DFT results

compound  symmetry  method  result
C13H6O4S5  Cm  r2SCAN+rVV10  3p orbital population per S atom (occupied states) 3.8; occupied S 3p band centre relative to the VBM -3.47 eV
Tl2SnS2  P21/c  r2SCAN+rVV10  3p orbital population per S atom (occupied states) 4.6; occupied S 3p band centre relative to the VBM -2.95 eV
Sr3Ga4Ge2  C2/m  r²SCAN  4s orbital population per Ga atom (occupied states) 1.1; Ga 4s-band center vs. EF (occupied states) -7.08 eV; 4p orbital population per Ga atom (occupied states) 2.6; Ga 4p-band center vs. EF (occupied states) -2.79 eV; 4s orbital population per Ge atom (occupied states) 1.3; Ge 4s-band center vs. EF (occupied states) -9.09 eV
antiperovskite Mg3AsN  Pm-3m  r²SCAN  4s orbital population per As atom (occupied states) 1.8; occupied As 4s band centre relative to the VBM -10.35 eV; 4p orbital population per As atom (occupied states) 5.0; occupied As 4p band centre relative to the VBM -2.12 eV; 2p orbital population per N atom (occupied states) 5.1; occupied N 2p band centre relative to the VBM -3.02 eV
filled skutterudite LaFe4Sb12  -  r²SCAN  5s orbital population per Sb atom (occupied states) 1.7; Sb 5s-band center vs. EF (occupied states) -9.39 eV; 5p orbital population per Sb atom (occupied states) 3.3; Sb 5p-band center vs. EF (occupied states) -3.19 eV
NaGa(SO4)2  C2/m  r²SCAN  2p orbital population per O atom (occupied states) 4.9; occupied O 2p band centre relative to the VBM -3.05 eV
FrYbMnSe3  Cmcm  r2SCAN+rVV10  5d orbital population per Yb atom (occupied states) 2.0; 4f orbital population per Yb atom (occupied states) 13.4; Yb 4f-band center vs. EF (occupied states) -1.26 eV; 3d orbital population per Mn atom (occupied states) 5.3; Mn 3d-band center vs. EF (occupied states) -2.90 eV; 4p orbital population per Se atom (occupied states) 4.8
C12H21NO  P21  r2SCAN+rVV10  2p orbital population per N atom (occupied states) 3.5; occupied N 2p band centre relative to the VBM -3.98 eV
ScCoNiSi2  I-4m2  r²SCAN  3d orbital population per Sc atom (occupied states) 1.9; Sc 3d-band center vs. EF (occupied states) -2.27 eV; 3d orbital population per Co atom (occupied states) 8.0; Co 3d-band center vs. EF (occupied states) -2.17 eV; 3d orbital population per Ni atom (occupied states) 8.9; Ni 3d-band center vs. EF (occupied states) -2.66 eV
Ba2FeWO6  R-3m  r2SCAN+U  2p orbital population per O atom (occupied states) 5.1; occupied O 2p band centre relative to the VBM -3.67 eV
V7Ga  I4/mmm  r²SCAN  3d orbital population per V atom (occupied states) 3.9; V 3d-band center vs. EF (occupied states) -1.56 eV; 4s orbital population per Ga atom (occupied states) 1.2; Ga 4s-band center vs. EF (occupied states) -7.18 eV; 4p orbital population per Ga atom (occupied states) 2.8; Ga 4p-band center vs. EF (occupied states) -2.84 eV
MgRu2Zn  P4mm  r²SCAN  4d orbital population per Ru atom (occupied states) 7.5; Ru 4d-band center vs. EF (occupied states) -3.15 eV; 3d orbital population per Zn atom (occupied states) 10; Zn 3d-band center vs. EF (occupied states) -7.90 eV
Dy2Mo3Si4  P21/c  r²SCAN  5d orbital population per Dy atom (occupied states) 2.4; Dy 5d-band center vs. EF (occupied states) -3.02 eV; 4d orbital population per Mo atom (occupied states) 5.4; Mo 4d-band center vs. EF (occupied states) -2.60 eV; 3p orbital population per Si atom (occupied states) 2.7; Si 3p-band center vs. EF (occupied states) -3.58 eV
Ca2Cu2In  Cmmm  r²SCAN  3d orbital population per Cu atom (occupied states) 9.8; Cu 3d-band center vs. EF (occupied states) -2.99 eV; 5s orbital population per In atom (occupied states) 1.6; In 5s-band center vs. EF (occupied states) -5.26 eV; 5p orbital population per In atom (occupied states) 2.9; In 5p-band center vs. EF (occupied states) -1.60 eV
NaCrV2O7  C2  r2SCAN+U  3d orbital population per Cr atom (occupied states) 4.0; occupied Cr 3d band centre relative to the VBM -2.25 eV; 3d orbital population per V atom (occupied states) 2.9; occupied V 3d band centre relative to the VBM -4.05 eV; 2p orbital population per O atom (occupied states) 4.8; occupied O 2p band centre relative to the VBM -3.10 eV
TiRhPtZn  I-4m2  r²SCAN  3d orbital population per Zn atom (occupied states) 10; Zn 3d-band center vs. EF (occupied states) -7.47 eV
TlBa2Cu2CmO7  Pmm2  r2SCAN+U  3d orbital population per Cu atom (occupied states) 9.2; occupied Cu 3d band centre relative to the VBM -4.40 eV; Cm 6d orbital occupancy per atom 1.2; occupied Cm 6d band center relative to the VBM -3.88 eV; Cm 5f orbital occupancy per atom 7.1; occupied Cm 5f band center relative to the VBM -1.29 eV
Fe2Ni6Ga  C2/m  r²SCAN  4p orbital population per Ga atom (occupied states) 2.8; Ga 4p-band center vs. EF (occupied states) -4.34 eV
Ca4In3  R-3m  r²SCAN  5s orbital population per In atom (occupied states) 1.6; In 5s-band center vs. EF (occupied states) -5.18 eV; 5p orbital population per In atom (occupied states) 3.0; In 5p-band center vs. EF (occupied states) -1.23 eV
ScCrNbO6  P-31c  r2SCAN+U  2p orbital population per O atom (occupied states) 4.9; occupied O 2p band centre relative to the VBM -2.96 eV
InCrO4F  C2/m  r²SCAN  5s orbital population per In atom (occupied states) 0.4; occupied In 5s band centre relative to the VBM -5.40 eV; 5p orbital population per In atom (occupied states) 0.6; occupied In 5p band centre relative to the VBM -3.70 eV; 3d orbital population per Cr atom (occupied states) 3.8; occupied Cr 3d band centre relative to the VBM -3.55 eV
Eu2NH  R-3m  r²SCAN  1s orbital population per H atom (occupied states) 1.2; H 1s-band center vs. EF (occupied states) -4.61 eV
Sc4IrAl3  Pmmm  r²SCAN  3d orbital population per Sc atom (occupied states) 1.9; Sc 3d-band center vs. EF (occupied states) -2.23 eV; 5d orbital population per Ir atom (occupied states) 8.0; Ir 5d-band center vs. EF (occupied states) -3.11 eV; 3p orbital population per Al atom (occupied states) 2.4; Al 3p-band center vs. EF (occupied states) -2.76 eV
Nb2MoMn  Fm-3m  r²SCAN  4d orbital population per Nb atom (occupied states) 4.2; Nb 4d-band center vs. EF (occupied states) -2.35 eV; 4d orbital population per Mo atom (occupied states) 5.4; Mo 4d-band center vs. EF (occupied states) -2.22 eV; 3d orbital population per Mn atom (occupied states) 5.8; Mn 3d-band center vs. EF (occupied states) -1.84 eV
Ni3Zn2Sn2  R3m  r²SCAN  5p orbital population per Sn atom (occupied states) 3.3; Sn 5p-band center vs. EF (occupied states) -4.04 eV
La2Rh3Al5  Ibam  r²SCAN  5d orbital population per La atom (occupied states) 2.2; La 5d-band center vs. EF (occupied states) -2.32 eV; 4f orbital population per La atom (occupied states) 0.2; La 4f-band center vs. EF (occupied states) -1.71 eV; 4d orbital population per Rh atom (occupied states) 8.4; Rh 4d-band center vs. EF (occupied states) -2.52 eV
Cs2PoF6  P-3m1  r²SCAN  5p orbital population per Cs atom (occupied states) 6.0; occupied Cs 5p band centre relative to the VBM -5.53 eV; 6p orbital population per Po atom (occupied states) 1.3; occupied Po 6p band centre relative to the VBM -4.46 eV; 2p orbital population per F atom (occupied states) 5.7; occupied F 2p band centre relative to the VBM -2.46 eV
BaMg6In2  P4/mmm  r²SCAN  5p orbital population per Ba atom (occupied states) 6.0; Ba 5p-band center vs. EF (occupied states) -13.83 eV; 5s orbital population per In atom (occupied states) 1.5; In 5s-band center vs. EF (occupied states) -5.53 eV; 5p orbital population per In atom (occupied states) 3.4; In 5p-band center vs. EF (occupied states) -1.80 eV
LaTiSiO5  C2/c  r2SCAN+U  3p orbital population per Si atom (occupied states) 0.8; occupied Si 3p band centre relative to the VBM -6.49 eV; 2p orbital population per O atom (occupied states) 5.0; occupied O 2p band centre relative to the VBM -4.72 eV
BaAgAmSe3  Cmcm  r2SCAN+rVV10  4d orbital population per Ag atom (occupied states) 9.8; Ag 4d-band center vs. EF (occupied states) -4.25 eV; 5p orbital population per Ba atom (occupied states) 6.0; Ba 5p-band center vs. EF (occupied states) -13.13 eV; 6d orbital population per Am atom (occupied states) 2.1; 5f orbital population per Am atom (occupied states) 6.5
Mo2AlSi3  P4mm  r²SCAN  4d orbital population per Mo atom (occupied states) 5.6; Mo 4d-band center vs. EF (occupied states) -2.31 eV; 3p orbital population per Al atom (occupied states) 2.1; Al 3p-band center vs. EF (occupied states) -3.89 eV; 3p orbital population per Si atom (occupied states) 2.6; Si 3p-band center vs. EF (occupied states) -3.88 eV
SrPd6Cu6  Immm  r²SCAN  4d orbital population per Pd atom (occupied states) 9.5; Pd 4d-band center vs. EF (occupied states) -2.52 eV; 3d orbital population per Cu atom (occupied states) 9.8; Cu 3d-band center vs. EF (occupied states) -2.55 eV